{"formula": "Ce2PCl2", "sg": "P-3m1", "xc": "HSE06", "theoretical band gap [eV]": 0.00}
{"formula": "CaMnNb2N4", "sg": "Cmcm", "xc": "HSE06", "theoretical band gap [eV]": 0.00}
{"formula": "sodium silver fluoride Na2AgF4", "sg": "P2_1/c", "xc": "GW (G0W0@r2SCAN)", "theoretical band gap [eV]": 4.55}
{"formula": "ScBr2Cl", "sg": "C2/m", "xc": "HSE06", "theoretical band gap [eV]": 4.14}
{"formula": "C20H16O2", "sg": "P-1", "xc": "r2SCAN+rVV10", "theoretical band gap [eV]": 2.13}
{"formula": "Rb3AmV2O8", "sg": "P-3m1", "xc": "HSE06", "theoretical band gap [eV]": 3.17}
{"formula": "Pr2Te4O11", "sg": "C2/c", "xc": "HSE06", "remark": "4f levels left out", "theoretical band gap [eV]": 4.66}
{"formula": "cesium mercury zinc fluoride Cs2Hg3ZnF12", "sg": "R-3m", "xc": "HSE06", "theoretical band gap [eV]": 0.00}
{"formula": "palladium tin telluride Pd6SnTe2", "sg": "I4mm", "xc": "HSE06", "theoretical band gap [eV]": 0.00}
{"formula": "NaFeCmWO6", "sg": "P2_1", "xc": "HSE06", "theoretical band gap [eV]": 2.40}
{"formula": "Ca3LuTi4O12", "sg": "Pm", "xc": "r2SCAN+U", "theoretical band gap [eV]": 0.00}
{"formula": "CuAlP2Se6", "sg": "R3", "xc": "HSE06", "theoretical band gap [eV]": 2.27}
{"formula": "intermetallic V2FeCo9", "sg": "P4/mmm", "xc": "r²SCAN", "theoretical band gap [eV]": 0.00}
{"formula": "C18H16O5S", "sg": "P-1", "xc": "r2SCAN+rVV10", "theoretical band gap [eV]": 2.43}
{"formula": "CsPaH2Cl8", "sg": "P-1", "xc": "HSE06", "theoretical band gap [eV]": 4.25}
{"formula": "Y3Mg3PdCuGa", "sg": "P-6", "xc": "r²SCAN", "theoretical band gap [eV]": 0.00}
{"formula": "intermetallic Sc4MgPt5", "sg": "P4/mmm", "xc": "r²SCAN", "theoretical band gap [eV]": 0.00}
{"formula": "RbCaMn2Br8", "sg": "P-3", "xc": "HSE06", "theoretical band gap [eV]": 0.00}
{"formula": "thallium manganese zirconium selenide Tl2Mn2ZrSe4", "sg": "C2/m", "xc": "HSE06", "theoretical band gap [eV]": 0.14}
{"formula": "Hf2VS4", "sg": "C2/m", "xc": "HSE06", "theoretical band gap [eV]": 0.00}
{"formula": "Nd2(SO4)3", "sg": "C2/c", "xc": "r²SCAN", "remark": "4f levels left out", "theoretical band gap [eV]": 6.11}
{"formula": "gadolinium dysprosium bromide GdDyBr6", "sg": "C2", "xc": "HSE06", "remark": "4f levels left out", "theoretical band gap [eV]": 4.65}
{"formula": "calcium silver nitride Ca2AgN", "sg": "R3m", "xc": "HSE06", "theoretical band gap [eV]": 0.00}
{"formula": "barium strontium thorium selenide Ba2SrThSe7", "sg": "Imm2", "xc": "HSE06", "theoretical band gap [eV]": 1.53}
{"formula": "rubidium potassium actinium fluoride Rb2KAcF8", "sg": "I-4m2", "xc": "HSE06", "theoretical band gap [eV]": 0.00}
{"formula": "scandium hafnium nickel germanide Sc2HfNi4Ge4", "sg": "Immm", "xc": "r²SCAN", "theoretical band gap [eV]": 0.00}
{"formula": "yttrium palladium antimonide YPd6Sb4", "sg": "P-6m2", "xc": "r²SCAN", "theoretical band gap [eV]": 0.00}
{"formula": "AsS2", "sg": "P-1", "xc": "r2SCAN+rVV10", "theoretical band gap [eV]": 1.69}
{"formula": "C5H7N5O6", "sg": "P-1", "xc": "HSE06", "theoretical band gap [eV]": 4.23}
{"formula": "cesium praseodymium neodymium sulfide Cs2PrNdS4", "sg": "P2/m", "xc": "HSE06", "remark": "4f levels left out", "theoretical band gap [eV]": 3.00}
{"formula": "Ba3Pt2Bi7", "sg": "P2/m", "xc": "r2SCAN+rVV10", "theoretical band gap [eV]": 0.00}
{"formula": "intermetallic LaNiGa6", "sg": "P4/mmm", "xc": "r²SCAN", "theoretical band gap [eV]": 0.00}